Relaxed structures from a DFT study of an extra Ar atom in amorphous Ta2N

They can include metastable forms, forms that only their symmetry keeps from distorting, and reference structures, such as a clean host or a free molecule. Many lattices were held, and may come from another functional. Learned potentials proposed many of the starting structures, and made any amorphous part.

A cell of the glass with one added Ar atom (1 Ar, 36 N and 72 Ta atoms), relaxed in r2SCAN:
109
Lattice="11.782 -0.0307 0.1631 -0.0304 11.4613 0.0412 0.1618 0.0413 11.2557" pbc="T T T"
N 3.689 1.416 0.189
Ta 4.846 3.287 0.243
N 9.046 3.99 0.186
Ta 1.911 2.407 0.303
Ta 1.86 6.89 0.406
Ta 10.651 2.322 0.464
Ta 5.457 0.406 0.597
Ta 3.338 9.453 0.557
Ta 9.869 9.817 0.603
Ta 0.33 4.608 0.757
N 6.158 6.706 0.928
Ta 6.104 9.011 0.876
Ta 7.651 2.609 1.119
Ta 0.491 11.244 1.39
Ta 10.77 7.302 1.604
Ta 3.03 4.713 1.747
N 5.721 2.224 1.761
Ta 9.4 4.815 2.097
Ta 9.195 0.638 2.248
Ta 7.734 7.162 2.202
Ta 4.361 7.264 2.217
Ta 3.181 0.774 2.3
N 11.111 1.36 2.329
N 9.288 8.663 2.265
N 2.332 10.356 2.335
N 6.226 10.608 2.289
N 2.809 2.777 2.377
N 2.431 6.551 2.553
Ta 5.745 4.958 2.695
Ta 1.649 8.47 2.746
Ta 0.832 2.711 2.936
N 11.164 4.079 2.891
Ta 0.57 5.814 3.271
Ta 4.537 9.863 3.283
Ta 6.123 0.964 3.362
Ta 7.734 9.77 3.36
Ta 10.833 9.453 3.547
N 8.803 5.095 4.053
N 9.392 10.888 4.059
Ta 7.597 3.408 4.165
Ta 11.121 0.708 4.343
Ta 3.586 3.159 4.284
N 5.601 3.314 4.334
N 7.92 7.655 4.26
Ta 1.55 10.577 4.356
Ta 3.157 6.114 4.49
Ta 9.922 6.808 4.457
Ta 5.835 7.602 4.526
Ta 10.288 3.827 4.898
Ta 3.931 0.516 4.986
N 0.099 2.478 5.064
Ta 8.494 0.922 5.211
N 11.435 5.697 5.407
N 10.468 8.59 5.439
Ta 1.104 4.292 5.827
Ta 7.894 5.806 5.824
Ta 0.637 7.73 5.783
Ta 3.464 8.942 5.843
Ta 5.359 4.861 5.871
N 4.403 6.951 5.947
N 3.245 4.434 5.965
Ta 8.42 8.663 6.049
Ta 6.238 10.441 6.097
Ta 1.466 1.213 6.151
Ta 5.915 1.895 6.223
N 2.497 10.84 6.266
Ta 10.617 10.482 6.506
N 8.436 10.608 6.614
Ta 8.125 3.326 7.059
Ta 10.812 2.115 7.16
N 2.144 8.049 7.31
N 1.255 2.824 7.426
Ta 10.592 5.345 7.399
Ta 3.164 6.013 7.428
N 7.814 7.384 7.358
Ta 5.782 7.545 7.372
N 0.122 0.349 7.484
Ta 3.979 0.044 7.636
Ta 3.399 2.955 7.646
N 4.817 9.453 7.6
Ta 1.214 9.999 7.775
N 6.141 0.38 7.86
Ta 8.314 0.603 7.974
Ta 8.19 5.866 8.617
Ta 0.89 6.94 8.635
Ta 5.552 4.901 8.722
Ta 0.491 3.901 8.955
Ta 10.527 8.702 9.033
N 7.406 3.972 9.107
Ta 3.292 8.66 9.068
Ta 6.196 2.142 9.21
N 4.425 3.296 9.439
Ta 9.331 2.998 9.487
Ta 5.643 10.454 9.481
Ta 11.268 0.257 9.589
N 9.583 10.505 9.806
Ar 7.887 8.264 9.916
Ta 2.888 4.764 9.967
Ta 2.888 0.087 10.13
N 0.837 5.674 10.254
N 5.035 8.678 10.365
Ta 10.308 5.707 10.549
Ta 0.875 9.187 10.614
Ta 8.444 0.482 10.75
Ta 4.785 6.641 10.707
N 0.746 1.139 10.795
N 10.665 7.965 10.925
N 6.965 10.572 11.034
Ta 7.287 5.085 11.161

A cell of the glass after its guest was taken out (36 N and 72 Ta atoms), relaxed in r2SCAN:
108
Lattice="11.782 -0.0307 0.1631 -0.0304 11.4613 0.0412 0.1618 0.0413 11.2557" pbc="T T T"
N 3.677 1.349 0.114
Ta 4.832 3.221 0.194
N 9.071 3.981 0.163
Ta 1.897 2.368 0.267
Ta 1.924 6.911 0.379
Ta 5.488 0.321 0.523
Ta 10.632 2.279 0.459
Ta 3.416 9.415 0.542
Ta 0.335 4.617 0.718
Ta 9.647 9.724 0.68
Ta 6.227 8.957 0.833
N 6.185 6.636 0.946
Ta 7.601 2.596 1.119
Ta 0.484 11.194 1.368
Ta 10.916 7.334 1.565
N 5.646 2.083 1.743
Ta 3.056 4.704 1.71
Ta 9.429 4.798 2.041
Ta 9.167 0.582 2.248
Ta 7.777 7.128 2.21
Ta 4.417 7.259 2.188
Ta 3.262 0.767 2.26
N 11.09 1.334 2.303
N 2.819 2.763 2.337
N 2.37 10.368 2.284
N 6.264 10.55 2.259
N 2.48 6.544 2.542
N 9.414 8.472 2.493
Ta 5.779 5.005 2.703
Ta 1.701 8.475 2.722
Ta 0.836 2.7 2.864
N 11.181 4.088 2.864
Ta 0.592 5.822 3.236
Ta 4.62 9.814 3.332
Ta 6.148 0.903 3.353
Ta 7.793 9.755 3.393
Ta 10.892 9.466 3.594
N 8.806 5.104 3.968
Ta 7.584 3.402 4.13
N 9.456 10.878 4.119
Ta 11.148 0.759 4.321
Ta 3.588 3.17 4.258
N 5.59 3.308 4.337
Ta 1.598 10.617 4.306
Ta 9.892 6.868 4.369
N 7.92 7.649 4.372
Ta 3.168 6.163 4.492
Ta 5.875 7.618 4.609
Ta 10.288 3.842 4.87
Ta 3.908 0.539 5.019
N 0.118 2.506 5.061
Ta 8.487 0.922 5.198
N 11.412 5.749 5.339
N 10.454 8.566 5.45
Ta 7.868 5.781 5.719
Ta 0.651 7.735 5.735
Ta 1.075 4.321 5.812
N 3.221 4.466 5.94
Ta 5.337 4.897 5.867
Ta 3.445 8.94 5.875
N 4.481 6.982 6.013
Ta 6.215 10.415 6.043
Ta 1.409 1.176 6.2
Ta 5.906 1.922 6.23
N 2.466 10.831 6.276
Ta 8.478 8.451 6.434
Ta 10.529 10.479 6.439
N 8.326 10.515 6.528
Ta 8.104 3.363 7.067
Ta 10.761 2.117 7.155
Ta 10.511 5.513 7.304
N 2.095 8.062 7.327
N 1.192 2.84 7.42
Ta 3.165 6.052 7.415
Ta 3.366 2.978 7.617
Ta 5.891 7.553 7.584
N 4.815 9.449 7.57
Ta 3.974 0.027 7.653
N 11.808 0.247 7.654
Ta 1.179 9.994 7.817
N 6.106 0.411 7.853
Ta 8.242 0.58 7.892
N 7.915 8.227 8.373
Ta 5.599 4.822 8.627
Ta 8.179 6.194 8.648
Ta 0.828 6.933 8.621
Ta 0.449 3.942 8.928
Ta 9.995 8.616 9.049
N 7.489 4.092 9.063
Ta 3.301 8.644 9.056
Ta 6.309 2.186 9.303
N 4.398 3.278 9.386
Ta 5.766 10.38 9.424
Ta 9.347 3.063 9.485
Ta 11.206 0.159 9.616
Ta 2.878 4.774 9.931
N 9.481 10.448 9.878
N 0.791 5.692 10.238
Ta 2.798 11.472 10.151
N 5.156 8.598 10.268
Ta 10.21 5.897 10.477
Ta 0.809 9.164 10.61
Ta 8.427 0.53 10.694
Ta 4.855 6.6 10.678
N 0.711 1.096 10.781
N 10.728 7.983 10.866
N 7.084 10.479 10.989
Ta 7.335 5.055 11.08

A cell of the glass after its guest was taken out (36 N and 72 Ta atoms), relaxed in r2SCAN:
108
Lattice="11.782 -0.0307 0.1631 -0.0304 11.4613 0.0412 0.1618 0.0413 11.2557" pbc="T T T"
N 3.728 1.321 0.082
Ta 4.845 3.19 0.202
N 9.068 3.984 0.165
Ta 1.926 2.357 0.262
Ta 1.9 6.924 0.383
Ta 5.59 0.284 0.507
Ta 10.654 2.283 0.457
Ta 3.402 9.419 0.548
Ta 9.066 9.505 0.575
Ta 0.337 4.61 0.706
Ta 6.201 8.922 0.888
N 6.152 6.602 0.967
Ta 7.607 2.584 1.139
Ta 0.656 11.238 1.415
Ta 10.882 7.317 1.555
Ta 3.045 4.71 1.71
N 5.615 2.022 1.757
Ta 9.421 4.798 2.041
Ta 9.191 0.488 2.105
Ta 3.355 0.803 2.222
Ta 7.769 7.106 2.201
Ta 4.386 7.244 2.208
N 11.093 1.293 2.27
N 2.826 2.768 2.334
N 2.47 10.376 2.339
N 6.231 10.533 2.285
N 2.445 6.547 2.543
N 9.418 8.428 2.528
Ta 5.756 5.003 2.7
Ta 1.681 8.491 2.712
Ta 0.84 2.682 2.857
N 11.169 4.064 2.852
Ta 0.57 5.81 3.236
Ta 4.576 9.819 3.349
Ta 6.139 0.873 3.374
Ta 7.77 9.748 3.434
Ta 10.886 9.47 3.559
N 8.795 5.125 3.961
N 9.426 10.897 4.02
Ta 7.569 3.43 4.136
Ta 11.124 0.746 4.29
Ta 3.577 3.173 4.263
N 5.578 3.334 4.338
Ta 1.606 10.614 4.334
Ta 9.876 6.891 4.355
N 7.89 7.66 4.37
Ta 3.138 6.165 4.5
Ta 5.848 7.619 4.614
Ta 10.287 3.849 4.862
Ta 3.906 0.55 5.048
N 0.101 2.498 5.044
Ta 8.481 0.933 5.149
N 11.388 5.762 5.336
N 10.45 8.587 5.431
Ta 7.854 5.806 5.714
Ta 1.075 4.337 5.798
Ta 0.633 7.757 5.762
N 3.219 4.469 5.947
Ta 5.331 4.902 5.878
Ta 3.451 8.952 5.905
N 4.458 6.984 6.019
Ta 6.218 10.423 6.035
Ta 1.415 1.198 6.191
Ta 5.91 1.916 6.22
N 2.481 10.849 6.312
Ta 10.558 10.475 6.448
Ta 8.484 8.463 6.46
N 8.353 10.533 6.465
Ta 10.764 2.132 7.135
Ta 8.103 3.378 7.06
Ta 10.503 5.528 7.304
N 1.196 2.856 7.409
Ta 3.158 6.066 7.427
N 2.115 8.081 7.355
N 11.818 0.276 7.645
Ta 3.367 2.986 7.622
Ta 5.877 7.577 7.584
N 4.843 9.46 7.612
Ta 4.005 0.022 7.686
Ta 1.175 9.999 7.821
N 6.136 0.405 7.851
Ta 8.261 0.589 7.858
N 7.828 8.239 8.363
Ta 8.168 6.219 8.639
Ta 0.825 6.96 8.622
Ta 5.599 4.854 8.652
Ta 0.45 3.971 8.907
Ta 10.184 8.568 8.944
N 7.484 4.106 9.06
Ta 3.309 8.682 9.104
Ta 6.317 2.176 9.284
N 4.427 3.286 9.389
Ta 5.918 10.34 9.431
Ta 9.353 3.097 9.48
Ta 11.23 0.176 9.6
Ta 2.891 4.765 9.944
N 9.591 10.443 9.871
N 0.79 5.704 10.233
Ta 2.767 11.46 10.156
N 5.148 8.618 10.309
Ta 10.226 5.937 10.482
Ta 8.461 0.548 10.621
Ta 4.841 6.615 10.697
Ta 0.743 9.159 10.714
N 0.727 1.08 10.8
N 10.633 8.088 10.934
Ta 7.335 5.06 11.095
N 7.305 10.34 11.052

A cell of the glass with one added Ar atom (1 Ar, 36 N and 72 Ta atoms), relaxed in r2SCAN:
109
Lattice="11.782 -0.0307 0.1631 -0.0304 11.4613 0.0412 0.1618 0.0413 11.2557" pbc="T T T"
N 3.646 1.44 0.096
Ta 4.795 3.29 0.231
Ta 1.877 2.45 0.271
Ta 10.618 2.286 0.395
Ta 1.888 6.947 0.401
Ta 5.466 0.413 0.52
Ta 9.835 9.853 0.546
Ta 3.338 9.527 0.556
Ta 0.311 4.634 0.741
N 8.849 6.311 0.822
Ta 6.031 9.093 0.936
N 6.113 6.687 1.032
Ta 7.553 2.627 1.052
Ta 0.51 11.302 1.38
Ta 10.759 7.336 1.505
N 5.588 2.141 1.757
Ta 3.03 4.786 1.753
Ta 9.471 4.645 1.976
Ta 9.14 0.669 2.209
Ta 3.256 0.861 2.25
Ta 4.366 7.35 2.242
N 9.309 8.722 2.241
N 6.24 10.683 2.216
N 11.075 1.396 2.305
N 2.846 2.846 2.348
Ta 7.696 7.141 2.318
N 2.373 10.438 2.317
N 2.435 6.628 2.569
Ta 1.632 8.545 2.696
Ta 5.71 5.071 2.758
Ta 0.868 2.711 2.914
N 11.237 4.121 2.91
Ta 0.568 5.882 3.254
Ta 4.549 9.931 3.338
Ta 6.099 0.994 3.384
Ta 7.727 9.82 3.361
Ta 10.83 9.453 3.538
N 8.82 5.111 3.849
N 9.405 10.92 4.015
Ta 7.594 3.384 4.078
Ta 11.095 0.763 4.309
Ta 3.572 3.23 4.292
N 5.593 3.322 4.3
N 7.951 7.776 4.318
Ta 1.552 10.651 4.313
Ta 3.164 6.194 4.521
Ta 9.936 6.806 4.501
Ta 5.845 7.699 4.628
Ta 10.266 3.867 4.852
Ta 3.87 0.597 5.025
N 0.086 2.531 5.044
Ta 8.47 0.925 5.198
N 11.447 5.71 5.4
N 10.44 8.595 5.427
Ta 7.817 5.801 5.538
Ta 1.097 4.336 5.838
Ta 0.643 7.784 5.766
Ta 5.386 4.883 5.895
Ta 3.429 9.008 5.873
N 3.231 4.505 5.98
N 4.444 7.01 6.002
Ta 6.191 10.488 6.034
Ta 1.414 1.243 6.161
Ta 5.888 1.937 6.216
Ta 8.424 8.523 6.331
N 2.447 10.873 6.279
Ta 10.545 10.489 6.468
N 8.351 10.566 6.509
Ta 8.05 3.383 7.005
Ta 10.742 2.121 7.127
Ta 10.533 5.427 7.347
N 2.121 8.108 7.342
N 1.215 2.861 7.42
Ta 3.169 6.094 7.434
Ta 5.797 7.64 7.524
N 11.837 0.322 7.623
Ta 3.388 3.013 7.647
N 4.786 9.498 7.627
Ta 3.97 0.05 7.659
N 6.113 0.398 7.83
Ta 1.147 10.017 7.8
Ta 8.271 0.549 7.961
N 7.753 8.037 8.107
Ta 8.134 6.056 8.394
Ta 0.853 6.949 8.616
Ta 5.561 4.941 8.746
Ta 10.376 8.71 8.92
Ta 0.454 3.912 8.953
N 7.407 4.079 9.072
Ta 3.276 8.694 9.093
Ta 6.132 2.11 9.168
Ta 9.257 2.983 9.415
N 4.415 3.343 9.434
Ta 5.693 10.483 9.492
Ta 11.184 0.261 9.562
N 9.473 10.495 9.762
Ta 2.855 4.83 9.954
Ta 2.761 0.113 10.101
N 0.776 5.711 10.24
N 5.11 8.7 10.348
Ta 10.248 5.777 10.476
Ar 7.982 8.405 10.641
Ta 8.341 0.474 10.71
N 0.733 1.162 10.738
Ta 0.859 9.224 10.652
Ta 4.824 6.673 10.761
N 10.769 8.038 10.814
Ta 7.411 5.178 11.091
N 9.204 3.928 11.321

A cell of the glass with one added Ar atom (1 Ar, 36 N and 72 Ta atoms), relaxed in r2SCAN:
109
Lattice="11.5272 -0.1312 -0.1711 -0.134 11.6302 0.1434 -0.1839 0.1497 11.1985" pbc="T T T"
N 4.261 2.066 0.052
N 0.576 0.184 0.167
Ta 1.886 1.937 0.258
Ta 11.131 6.77 0.285
Ta 10.701 3.817 0.52
Ta 6.742 7.906 0.475
N 8.579 3.677 0.618
Ta 4.416 6.273 0.579
N 5.168 4.385 0.793
Ta 2.248 8.263 0.792
Ta 1.819 4.984 0.913
N 8.929 7.568 0.866
Ta 5.81 1.047 1.039
Ta 4.7 10.063 0.97
Ta 10.683 1.111 1.143
N 0.206 8.744 1.21
Ta 8.633 5.647 1.648
N 2.696 10.311 1.571
Ta 3.811 3.216 1.819
N 4.128 7.93 1.834
Ta 8.353 11.328 1.953
Ta 0.652 10.687 2.06
Ta 8.124 2.537 2.334
N 10.542 3.09 2.422
Ta 8.426 8.583 2.673
Ta 3.15 0.372 2.791
N 7.022 0.836 2.831
Ta 5.99 4.771 2.755
N 2.248 4.274 2.905
Ta 3.274 6.16 3.027
Ta 0.992 2.522 3.058
Ta 0.204 5.166 3.13
Ta 0.577 7.904 3.122
Ta 5.889 7.694 3.284
Ta 6.109 10.531 3.347
Ta 3.28 9.123 3.35
N 11.196 9.789 3.448
N 8.014 4.436 3.467
Ta 5.422 1.871 3.712
Ta 10.551 0.109 4.04
N 8.545 10.473 4.062
Ta 9.772 3.381 4.373
Ta 8.157 6.332 4.484
N 3.74 1.3 4.727
Ta 3.248 3.657 4.68
N 11.379 1.943 4.838
Ta 10.054 8.931 4.924
Ta 7.728 0.745 4.979
Ta 1.245 10.053 5.049
Ta 6.801 3.632 5.338
Ta 2.358 6.921 5.267
N 0.486 8.099 5.322
Ta 4.268 10.908 5.275
Ta 1.762 1.152 5.407
Ta 5.012 5.821 5.386
Ta 10.941 6.158 5.36
N 6.311 7.465 5.442
N 3.046 9.081 5.668
Ta 7.329 9.262 5.747
N 8.433 2.503 6.008
N 4.729 3.988 6.274
Ta 0.501 3.801 6.413
Ta 4.551 1.853 6.607
N 2.493 2.853 6.558
N 9.296 9.801 6.583
Ta 10.158 1.597 6.685
N 1.151 5.9 6.728
Ta 9.174 4.459 6.81
Ta 4.662 8.315 6.776
Ta 11.24 10.648 7.094
Ta 7.254 6.51 7.203
Ta 1.448 8.154 7.393
Ta 2.88 4.807 7.456
Ta 5.758 11.018 7.531
Ta 2.66 10.784 7.629
Ta 7.303 1.828 7.8
Ta 9.523 8.163 7.824
Ta 5.779 4.062 8.139
N 9.175 6.15 8.082
Ta 8.53 10.941 8.054
N 0.12 2.415 8.157
Ta 11.282 6 8.192
N 3.272 7.355 8.232
Ta 2.17 1.674 8.326
N 9.136 1.287 8.683
Ta 6.812 8.849 8.87
N 1.069 11.379 8.864
N 6.916 5.52 9.097
Ta 5.017 6.52 9.121
N 10.246 10.356 9.209
Ta 11.04 0.761 9.342
Ar 9.403 3.858 9.277
Ta 4.538 1.123 9.532
Ta 0.879 3.821 9.471
Ta 3.785 9.064 9.545
N 6.791 2.878 9.551
Ta 0.461 9.243 9.563
Ta 2.125 6.604 9.83
N 10.259 7.793 9.758
Ta 8.31 6.78 9.993
Ta 3.636 4.027 10.203
Ta 6.643 11.167 10.429
N 0.192 5.484 10.464
N 5.578 9.437 10.58
Ta 8.258 1.929 10.664
Ta 2.171 11.143 10.717
Ta 9.11 9.536 10.83
Ta 6.636 4.567 10.928
N 8.748 11.57 11.174

A cell of the glass with one added Ar atom (1 Ar, 36 N and 72 Ta atoms), relaxed in r2SCAN:
109
Lattice="11.5272 -0.1312 -0.1711 -0.134 11.6302 0.1434 -0.1839 0.1497 11.1985" pbc="T T T"
N 4.251 2.105 0.037
N 0.563 0.1 0.164
Ta 11.055 6.865 0.168
Ta 1.8 1.938 0.325
Ta 6.736 7.881 0.435
Ta 4.387 6.303 0.549
N 8.576 3.723 0.584
Ta 10.697 3.904 0.594
Ta 2.211 8.321 0.745
N 5.15 4.414 0.782
N 8.953 7.632 0.766
Ta 1.798 5.062 0.934
Ta 5.788 1.08 1.024
Ta 4.705 10.048 0.96
Ta 10.691 1.14 1.169
N 0.195 8.78 1.179
N 2.698 10.334 1.54
Ta 8.595 5.701 1.618
Ta 3.789 3.246 1.804
N 4.094 7.963 1.799
Ta 8.317 11.371 1.921
Ta 0.665 10.7 2.047
Ta 8.147 2.601 2.336
N 10.474 3.159 2.469
Ta 8.413 8.637 2.609
Ta 5.978 4.785 2.729
Ta 3.167 0.39 2.754
N 7.016 0.902 2.806
N 2.255 4.309 2.89
Ta 3.27 6.21 3.007
Ta 0.942 2.576 3.087
Ta 0.538 7.92 3.106
Ta 0.239 5.218 3.194
Ta 5.873 7.75 3.215
Ta 3.264 9.152 3.326
Ta 6.094 10.587 3.325
N 11.203 9.839 3.436
N 8.023 4.52 3.457
Ta 5.422 1.937 3.68
Ta 10.523 0.161 4.005
N 8.513 10.515 4.043
Ta 9.746 3.479 4.446
Ta 8.156 6.419 4.479
N 3.725 1.353 4.686
Ta 3.221 3.697 4.667
Ta 10.025 8.978 4.847
N 11.359 1.992 4.864
Ta 7.702 0.79 4.97
Ta 1.245 10.1 5.027
Ta 2.334 6.956 5.234
Ta 4.258 10.954 5.246
Ta 6.8 3.684 5.332
Ta 4.979 5.86 5.331
N 0.485 8.163 5.319
Ta 1.76 1.2 5.39
Ta 10.927 6.252 5.402
N 6.259 7.516 5.353
N 3.05 9.113 5.607
Ta 7.295 9.302 5.68
N 8.427 2.567 6.046
N 4.721 4.023 6.245
Ta 0.483 3.862 6.442
N 2.478 2.887 6.534
Ta 4.585 1.881 6.56
N 9.285 9.717 6.591
Ta 10.121 1.602 6.685
N 1.15 5.957 6.727
Ta 9.146 4.705 6.812
Ta 4.646 8.353 6.75
Ta 7.122 6.537 7.134
Ta 11.198 10.611 7.074
Ta 2.857 4.84 7.421
Ta 1.469 8.184 7.367
Ta 9.413 7.875 7.52
Ta 5.76 11.061 7.511
Ta 2.648 10.835 7.615
Ta 7.307 1.862 7.798
Ta 8.55 10.94 8.02
N 0.157 2.389 8.065
Ta 5.724 4.093 8.13
N 3.268 7.397 8.228
Ta 2.2 1.74 8.307
Ta -0.17 6.159 8.44
N 9.132 1.343 8.662
Ta 6.798 8.878 8.818
N 1.05 11.416 8.833
N 6.928 5.555 9.023
Ta 4.975 6.528 9.094
Ar 9.311 4.09 9.211
N 10.238 10.385 9.215
Ta 11.064 0.759 9.35
Ta 4.57 1.17 9.506
N 6.748 2.938 9.521
Ta 0.77 3.789 9.494
N 10.216 7.585 9.471
Ta 3.779 9.092 9.514
Ta 0.398 9.214 9.519
Ta 2.104 6.612 9.808
Ta 8.208 6.89 9.914
Ta 3.574 4.042 10.198
Ta 6.645 11.175 10.401
N 0.174 5.501 10.52
N 11.074 2.451 10.592
N 5.579 9.443 10.556
Ta 8.101 1.985 10.681
Ta 2.195 11.198 10.675
Ta 9.071 9.635 10.787
Ta 6.601 4.635 10.911
N 8.758 11.665 11.152

A cell of the glass with one added Ar atom (1 Ar, 36 N and 72 Ta atoms), relaxed in r2SCAN:
109
Lattice="11.5952 0.0112 0.1437 0.0127 11.5735 0.2392 0.1393 0.2396 11.2834" pbc="T T T"
Ta 4.671 2.887 0.216
N 1.579 6.517 0.289
Ta 6.431 5.399 0.434
Ta 3.652 10.239 0.434
Ta 11.186 7.31 0.456
Ta 0.751 10.284 0.598
Ta 6.396 9.833 0.673
N 6.416 1.778 0.851
Ta 3.437 5.598 0.94
Ta 9.346 9.697 0.854
N 9.305 7.533 1.165
Ta 2.506 1.19 1.331
Ta 1.014 3.835 1.475
N 10.809 5.037 1.524
Ar 8.836 0.571 1.618
N 5.108 4.372 1.67
Ta 7.406 7.706 1.889
Ta 1.886 7.799 1.861
Ta 8.656 5.296 1.973
Ta 5.035 0.694 2.223
Ta 4.526 7.928 2.208
Ta 9.992 2.951 2.379
N 7.962 9.668 2.46
Ta 6.741 3.003 2.595
Ta 0.138 0.728 2.777
Ta 3.73 3.375 2.948
Ta 2.829 10.382 3.149
Ta 11.527 9.196 3.169
Ta 5.801 5.607 3.29
Ta 10.961 5.92 3.438
Ta 6.091 9.882 3.465
N 6.381 7.593 3.643
N 8.341 2.148 3.661
N 0.961 7.415 3.734
Ta 2.152 5.584 3.774
N 9.939 7.871 3.846
N 4.238 9.069 4.131
N 5.385 3.832 4.234
Ta 9.079 9.747 4.222
Ta 7.013 0.579 4.314
Ta 2.484 1.296 4.341
Ta 0.378 3.34 4.619
N 2.527 3.505 4.646
Ta 8.675 4.051 4.642
Ta 8.3 6.902 4.72
Ta 9.773 1.284 4.855
Ta 2.401 8.323 5.001
N 0.378 5.427 5.1
N 2.526 10.614 5.287
Ta 0.506 10.779 5.281
Ta 5.287 7.704 5.359
Ta 5.451 2.343 5.552
Ta 11.165 7.753 5.581
Ta 4.144 5.135 5.655
N 8.522 11.292 5.728
Ta 4.575 10.956 5.769
N 10.306 2.966 5.95
N 3.742 1.291 6.007
Ta 7.152 9.713 6.331
N 7.283 2.983 6.489
Ta 10.254 5.267 6.511
Ta 2.65 3.058 6.72
Ta 6.864 5.121 6.65
Ta 1.542 5.796 6.805
N 5.11 9.145 6.94
N 5.176 6.345 7.118
Ta 11.606 1.405 7.154
Ta 7.297 0.639 7.292
Ta 9.829 10.65 7.26
Ta 9.14 7.915 7.502
Ta 0.969 8.91 7.508
N 9.466 1.018 7.699
Ta 9.051 3.056 7.737
Ta 3.589 7.669 7.758
N 0.277 10.906 7.771
Ta 4.186 1.082 8.024
N 1.904 1.681 8.121
Ta 6.505 7.72 8.095
Ta 6.241 2.982 8.44
N 2.774 9.51 8.425
Ta 0.407 3.621 8.485
N 1.553 7.125 8.483
N 10.153 4.662 8.639
Ta 11.078 6.637 8.843
Ta 4.841 10.12 8.818
Ta 8.148 5.332 9.026
Ta 4.996 5.446 9.141
Ta 1.906 11.264 9.143
Ta 7.824 9.944 9.3
Ta 9.288 0.823 9.731
N 4.673 2.036 9.741
Ta 10.821 9.541 9.683
N 3.685 6.944 9.85
Ta 2.586 2.626 9.938
Ta 1.948 5.564 9.866
N 6.417 4.24 10.139
Ta 6.271 0.799 10.344
Ta 2.331 8.485 10.258
N 3.584 4.457 10.427
Ta 8.675 7.573 10.467
N 0.856 3.735 10.633
Ta 5.431 7.892 10.633
N 2.01 0.669 10.755
Ta 10.535 4.675 10.86
Ta 7.983 3.125 11.048
N 8.026 11.145 10.999
N 10.801 11.357 11.044
N 8.558 5.301 11.108
Ta 11.646 1.759 11.307

A cell of the glass after its guest was taken out (36 N and 72 Ta atoms), relaxed in r2SCAN:
108
Lattice="11.5952 0.0112 0.1437 0.0127 11.5735 0.2392 0.1393 0.2396 11.2834" pbc="T T T"
Ta 4.687 2.888 0.206
N 1.601 6.529 0.285
Ta 6.45 5.393 0.446
Ta 11.206 7.35 0.455
Ta 3.737 10.18 0.494
Ta 0.789 10.302 0.582
Ta 6.452 9.827 0.685
N 6.423 1.748 0.84
Ta 9.377 9.801 0.911
Ta 3.43 5.572 0.977
N 9.341 7.609 1.182
Ta 2.468 1.176 1.315
Ta 0.987 3.798 1.454
N 10.807 5.04 1.531
N 5.134 4.357 1.675
Ta 7.465 7.735 1.933
Ta 1.896 7.773 1.885
Ta 8.656 5.296 1.998
Ta 5.012 0.688 2.213
Ta 4.545 7.891 2.215
Ta 9.956 2.893 2.296
Ta 6.779 2.96 2.55
N 7.948 9.815 2.456
Ta 0.062 0.62 2.698
Ta 3.759 3.348 2.947
Ta 11.534 9.169 3.145
Ta 2.797 10.366 3.155
Ta 5.832 5.598 3.302
Ta 10.976 5.909 3.444
Ta 6.039 9.879 3.45
N 8.343 2.043 3.547
N 6.394 7.601 3.659
Ta 2.132 5.534 3.783
N 0.927 7.375 3.77
N 9.924 7.896 3.85
N 4.213 9.033 4.146
N 5.391 3.846 4.246
Ta 9.085 9.807 4.159
Ta 6.99 0.554 4.295
Ta 2.499 1.281 4.322
Ta 0.373 3.256 4.544
N 2.521 3.467 4.617
Ta 8.665 3.975 4.641
Ta 8.307 6.887 4.72
Ta 9.761 1.212 4.751
Ta 2.382 8.272 5.005
N 0.397 5.295 5.076
N 2.526 10.616 5.295
Ta 0.506 10.756 5.282
Ta 5.305 7.71 5.375
Ta 5.466 2.345 5.544
Ta 11.113 7.854 5.594
Ta 4.159 5.163 5.679
N 8.502 11.291 5.726
Ta 4.566 10.962 5.784
N 10.306 2.881 5.893
N 3.744 1.296 6
Ta 7.154 9.727 6.347
N 7.298 2.99 6.485
Ta 10.267 5.288 6.467
Ta 2.647 3.066 6.696
Ta 6.88 5.131 6.663
Ta 1.54 5.792 6.783
N 5.109 9.153 6.959
Ta 11.579 1.421 7.12
N 5.189 6.36 7.147
Ta 7.297 0.659 7.311
Ta 9.823 10.66 7.255
Ta 9.111 7.932 7.514
Ta 0.986 8.914 7.512
N 9.457 1.02 7.73
Ta 9.084 3.058 7.708
N 0.291 10.919 7.748
Ta 3.595 7.687 7.769
Ta 4.173 1.105 8.023
N 1.863 1.727 8.112
Ta 6.509 7.741 8.136
Ta 6.252 2.999 8.447
N 2.776 9.526 8.446
Ta 0.406 3.644 8.46
N 1.55 7.12 8.467
N 10.149 4.678 8.618
Ta 11.078 6.652 8.824
Ta 4.838 10.143 8.839
Ta 8.16 5.33 9.043
Ta 1.896 11.296 9.131
Ta 5.015 5.448 9.164
Ta 7.827 9.974 9.351
N 4.677 2.069 9.727
Ta 10.817 9.56 9.692
Ta 9.276 0.816 9.789
N 3.689 6.963 9.829
Ta 2.589 2.635 9.943
Ta 1.953 5.58 9.859
N 6.441 4.24 10.157
Ta 2.334 8.512 10.278
Ta 6.24 0.784 10.351
N 3.577 4.472 10.448
Ta 8.694 7.6 10.504
N 0.819 3.692 10.608
N 1.892 0.759 10.727
Ta 5.429 7.88 10.654
Ta 10.547 4.728 10.858
N 10.83 11.336 11.007
Ta 8.048 3.098 11.095
N 8.574 5.312 11.13
N 8.047 11.234 11.107
Ta 11.494 1.758 11.38
